DFT results

optB86b-vdW on r2SCAN geometries predicts that vacancy-assisted Ti migration in TaC [Fm-3m, No. 225] (Ta-site substitutional–vacancy pair, vacancy also on the Ta site) (remark: not checked against measurements) has a solute-vacancy binding energy (positive if they attract) of -0.09 eV.
RPBE on r2SCAN geometries predicts that vacancy-assisted Ag migration in ZrN [Fm-3m, No. 225] (N-site substitutional–vacancy pair, vacancy also on the N site) (remark: not checked against measurements) has a solute-vacancy binding energy (positive if they attract) of 0.03 eV.
optB86b-vdW on r2SCAN geometries gives vacancy-assisted Si migration in Al3Sc [Pm-3m, No. 221] (Al-site substitutional–vacancy pair, vacancy also on the Al site) (remark: not checked against measurements) a solute-vacancy binding energy (positive if they attract) of 0.18 eV.
optB86b-vdW on r2SCAN geometries gives vacancy-assisted W migration in Mo2C [Pbcn, No. 60] (replacing molybdenum, paired with a molybdenum vacancy, with a < c < b) (remark: not checked against measurements) a solute-vacancy binding energy (positive if they attract) of 0.05 eV.
PBEsol on r2SCAN geometries predicts that vacancy-assisted W migration in NiAl [Pm-3m, No. 221] (Ni-site substitutional–vacancy pair, vacancy also on the Ni site) (remark: not checked against measurements) has a solute-vacancy binding energy (positive if they attract) of 0.11 eV.
optB86b-vdW on r2SCAN geometries gives vacancy-assisted Ni migration in TaSi2 [P6_222, No. 180] (Ta-site substitutional–vacancy pair, vacancy also on the Ta site) (remark: not checked against measurements) a solute-vacancy binding energy (positive if they attract) of 0.08 eV.
RPBE on r2SCAN geometries predicts that vacancy-assisted Li migration in WSi2 [I4/mmm, No. 139] (Si-site substitutional–vacancy pair, vacancy also on the Si site) (remark: not checked against measurements; may not be converged with the cell's size) has a solute-vacancy binding energy (positive if they attract) of -0.42 eV.
RPBE on r2SCAN geometries predicts that vacancy-assisted Ag migration in WC [P-6m2, No. 187] (C-site substitutional–vacancy pair, vacancy also on the C site) (remark: not checked against measurements; the host rearranges differently round the pair and the lone vacancy) has a solute-vacancy binding energy (positive if they attract) of 0.70 eV.